First-principles data

We ran DFT (r2SCAN) on the (111) surface of C15 CaNi2 [Fd-3m] (ending in Ni over Ca and, on the other side, ending in Ca over 3 Ni) and found that its surface energy averaged over both terminations is 1.21 J/m^2 and its mean surface stress (fxx + fyy)/2 (tension positive) is 2.5 N/m. We ran hybrid DFT (HSE06) on the complex formed by silicon-site hafnium and oxygen-site sulfur in α-quartz SiO₂ [P3₂21, No. 154] (remark: some electrons of Hf_Si–S_O(-2) may be the host's own; the host may rearrange around Hf_Si–S_O(-2)) and found that its E(-2/0) - E_VBM is 7.07 eV and its E_CBM - E(-2/0) is 0.71 eV. We ran hybrid DFT (HSE06) on tetragonal Al₂MoO₆(110) surface [P4₂/mnm, No. 136] (outermost layer O (out of 3 O), subsurface 2 O (out of 3 O) and Al₄Mo₂O₆, from the bulk band edges) and found that its ionisation energy is 8.47 eV. We ran r2SCAN+rVV10 with HSE06 band edges on a missing silicon atom in monoclinic Ba₂SiSe₄ [P2₁/m, No. 11] (optimal growth conditions for forming the defect) and found that its defect formation energy E^f for a mid-gap Fermi level is 0.94 eV. When cadmium-site nickel in hexagonal CdSe [P6₃mc, No. 186] (site at 0 0 0, multiplicity 2, Wyckoff letter a) is calculated with r2SCAN+rVV10 with HSE06 band edges, the E(0/+1) - E_VBM is 0.19 eV and the E_CBM - E(0/+1) is 1.37 eV. We ran DFT (r2SCAN) on trigonal Tl₄V₂O₇(101̄1) surface [P3̄m1, No. 164] (outermost layer 2 O, subsurface Tl) and found that its isotropic surface stress f (tensile positive) is 0.4 N/m. When the complex formed by hafnium-site scandium and copper in an interstitial position in monoclinic HfO₂ is calculated with DFT (r2SCAN), the metastable E(-1/0) - E_VBM is 4.33 eV and the metastable E(-2/-1) - E_VBM is 4.05 eV. We ran r2SCAN with HSE06 band edges on a missing gallium atom in monoclinic InGa₃N₄ [Cm, No. 8] (site at 0.75 0 0.09, multiplicity 2, Wyckoff letter a) (remark: further charges may be stable) and found that its E(+2/+3) - E_VBM is 0.24 eV, its E_CBM - E(+2/+3) is 1.94 eV, its E(+1/+2) - E_VBM is 0.61 eV, its E_CBM - E(+1/+2) is 1.57 eV, its E(-1/+1) - E_VBM is 1.15 eV and its E_CBM - E(-1/+1) is 1.03 eV. When orthorhombic Ag₂GeO₃(011) surface [P2₁2₁2₁, No. 19] (outermost layer half a layer of Ag, subsurface Ag, from the bulk band edges) is calculated with DFT (r2SCAN), the conduction band minimum below the vacuum level is 5.17 eV. When a neutral missing aluminum atom in orthorhombic K₂NaAlP₂ [Ibam, No. 72] (aluminum chemical potential at its upper limit) is calculated with r2SCAN+rVV10, the formation energy of the unrelaxed defect is 4.86 eV and the Δμ_tot is 3 μB. When interstitial Li in Sn(PF6)F [P1] (in the growth that favours it most) is calculated with r2SCAN+rVV10 with HSE06 band edges (remark: further charges may be stable), the energy of formation for net charge +1 with the electron chemical potential at the VBM is -2.51 eV. When the (010) surface of Ba2TiS4 [P21/m] (ending in S over Ba2TiS2) is calculated with r2SCAN+rVV10, the surface energy γ is 0.46 J/m^2. We ran DD-RSH-CAM on hydrogen in an interstitial position in tetragonal InAlP₂ [P4̄m2, No. 115] and found that its E(-1/+1) - E_VBM is 1.39 eV and its E_CBM - E(-1/+1) is 0.99 eV. We ran hybrid DFT (HSE06) on tetragonal AgCuIn₂Te₄(110) surface [I4̄, No. 82] (outermost layer Te, subsurface AgIn, from the bulk band edges) and found that its conduction band minimum below the vacuum level is 4.32 eV. When tetragonal TiTe₄(100) surface [P4/mcc, No. 124] (outermost layer Te, subsurface Te and Ti) is calculated with r2SCAN+rVV10, the isotropic surface stress f (tensile positive) is -0.4 N/m. We ran DD-RSH-CAM on an aluminum interstitial in rhombohedral GaAl₇O₁₂ [R3̄, No. 148] (remark: further charges may be stable) and found that its FWHM at 300 K of the luminescence from hole capture by a centre of charge +2 is 1.05 eV. When orthorhombic SrB₄O₇(100) surface [Pmn2₁, No. 31] (outermost layer half a layer of SrO, subsurface B, from the bulk band edges) is calculated with DFT (r2SCAN), the ionisation energy is 5.32 eV. When cubic Ni₄TiGeO₈(311) surface [F4̄3m, No. 216] (outermost layer half a layer of Ni, subsurface 4 O and Ge, from the bulk band edges) is calculated with r2SCAN+U, the ionisation energy is 6.69 eV. We ran DFT (r2SCAN) on a neutral missing niobium atom in cubic BaNbO₃ (niobium chemical potential at its upper limit) and found that its formation energy is 1.67 eV. When a sulfur interstitial in monoclinic PrHo₃S₆ [P2₁/m, No. 11] (optimal growth conditions for forming the defect) is calculated with r2SCAN with HSE06 band edges (remark: further charges may be stable), the defect formation energy E^f for a mid-gap Fermi level is 1.10 eV. When P vacancy in CuAu-ordered Ga2AsP [P-4m2] (in the growth that favours it most) is calculated with r2SCAN with HSE06 band edges (remark: further charges may be stable), the energy of formation for net charge +3 with the electron chemical potential at the VBM is 1.90 eV, the energy of formation for net charge +2 with the electron chemical potential at the VBM is 2.01 eV, the energy of formation for net charge +1 with the electron chemical potential at the VBM is 1.95 eV, the energy of formation for net charge 0 with the electron chemical potential at the VBM is 2.88 eV, the energy of formation for net charge -1 with the electron chemical potential at the VBM is 3.77 eV and the energy of formation for net charge -2 with the electron chemical potential at the VBM is 5.43 eV. We ran r2SCAN+rVV10 with HSE06 band edges on mercury-site lithium in orthorhombic HgCdTe₂ [Pmn2₁, No. 31] (optimal growth conditions for forming the defect) and found that its defect formation energy E^f for a mid-gap Fermi level is 0.27 eV. We ran hybrid DFT (HSE06) on Tl on Pb's site in PbZrO3 [Pbam] (site 4h at 0.19 0.12 0.5) and found that its E(-1/+1) - E_VBM is 1.04 eV and its E_CBM - E(-1/+1) is 2.85 eV. When monoclinic Sr₅YSe₆(010) surface [C2/m, No. 12] (outermost layer 2 Sr, subsurface 2 Se) is calculated with r2SCAN+rVV10, the isotropic surface stress f (tensile positive) is 0.5 N/m. We ran DFT (r2SCAN) on orthorhombic CaLaIr₂Ga(001) surface [Imm2, No. 44] (outermost layer La, subsurface Ir₂Ga) and found that its vacuum work function is 1.99 eV. We ran DFT (r2SCAN) on the (100) surface of ZnSn2O5 [Cmcm] (ending in ZnSn2O5 over ZnSn2O5, from the bulk band edges) and found that its conduction band minimum below the vacuum level is 4.66 eV. We ran r2SCAN with HSE06 band edges on a missing germanium atom in tetragonal ZnBeGe₂N₄ [I4̄, No. 82] (Wyckoff position 2d (0, 0.5, 0.75)) (remark: further charges may be stable) and found that its ZPL (e⁻ capture at q = +1) is 2.05 eV, its E_rel (e⁻ capture at q = +1) is 0.88 eV, its average phonon energy ⟨ħω⟩ for electron trapping at a defect of charge +1 is 72 meV, its lower bound to the Huang-Rhys S factor for electron capture at a centre in charge state +1 is 12.1, its classical electron capture barrier for charge state +1 is 0.39 eV and its photoluminescence peak energy for radiative recombination of a conduction-band electron with the defect in charge state +1 is 1.17 eV. When gallium-site praseodymium in tetragonal Ga₂GeSe [I4̄2d, No. 122] is calculated with r2SCAN with HSE06 band edges, the FWHM at 300 K of the luminescence from electron capture by a centre of charge +1 is 0.30 eV. We ran DFT (r2SCAN) on a neutral missing germanium atom in monoclinic CaGe₄O₉ [C2, No. 5] (Ge-rich growth conditions, 4c site at fractional coordinates (0.22, 0.29, 0.32)) and found that its formation energy is 9.27 eV. When indium-site vanadium in orthorhombic perovskite BiInO₃ [Pna2₁, No. 33] (optimal growth conditions for forming the defect) is calculated with r2SCAN with HSE06 band edges, the energy of formation for net charge +2 with the electron chemical potential at the VBM is -2.88 eV, the energy of formation for net charge +1 with the electron chemical potential at the VBM is -0.92 eV, the energy of formation for net charge 0 with the electron chemical potential at the VBM is 1.53 eV, the energy of formation for net charge -1 with the electron chemical potential at the VBM is 4.70 eV, the energy of formation for net charge -2 with the electron chemical potential at the VBM is 8.78 eV and the energy of formation for net charge -3 with the electron chemical potential at the VBM is 12.14 eV. We ran r2SCAN with HSE06 band edges on N on O's site in MgP2O6 [C2/c] (site 8f at 0.08 0.11 0.15) (remark: further charges may be stable) and found that its E(-1/0) - E_VBM is 2.49 eV and its E_CBM - E(-1/0) is 5.25 eV. When orthorhombic C₇H₆NNaO₃S₂ [P2₁2₁2₁, No. 19] is calculated with r2SCAN+rVV10, the exfoliation energy is 12.5 meV/Å², the energy of exfoliation is 11 meV/atom, the ionisation energy of the monolayer is 5.18 eV and the monolayer electron affinity χ is 2.48 eV.